Computed values

NbSi2 (P6222), Ti migration by the vacancy mechanism, on Nb's site, paired with a vacancy of Nb, rich limits set by the pure elements or spontaneous vacancies, ignoring other compounds | RPBE on r2SCAN geometries (remark: the same calculation in r2SCAN missed its lab check; an upper bound; diffusion in real samples may be far faster) | activation energy of diffusion with equilibrium vacancies (Nb-rich) 8.06 eV | activation energy of diffusion with equilibrium vacancies (Si-rich) 6.48 eV
amorphous Ga-Zn oxide (Ga:Zn = 5:1), Ga atom (bonded to 5 O at 1.85 to 2.25 Å), defect-free, quenched sample 5 | HSE06 on r2SCAN geometries (remark: such values missed their lab check; a learned potential made the glass; the sign means little, as η is near 1) | quadrupole coupling C_Q of ⁷¹Ga 20.6 MHz
Mg/Sn co-substituted GaN in the layered hexagonal phase, kept flat, with cation-site fractions of 4.17% and 4.17%, respectively, σ = 0, single SQS configuration, Ga44Mg2Sn2N48 | PBEsol (remark: not checked against measurements) | energy relative to the wurtzite phase 430.4 meV per formula unit
amorphous indium gallium zinc oxide with an atomic ratio of In:Ga:Zn = 1:3:2, O atom (bonded to 1 Ga and 2 Zn; 3.04 Å from the defect) at an O vacancy with one H 3.8 Å away (charge -1; as H on metal; the missing O was bonded to 3 Ga; the metals nearest to the vacant site are Ga at 1.4 Å, In at 2.1 Å, Zn at 2.4 Å, Ga at 3.3 Å and Ga at 3.4 Å) | LAK on r2SCAN geometries (remark: such values missed their lab check; a learned potential made the glass; metals trap two of the electrons, and in HSE06 such forms are almost never as stable as charge +1) | quadrupole coupling C_Q of ¹⁷O 4.91 MHz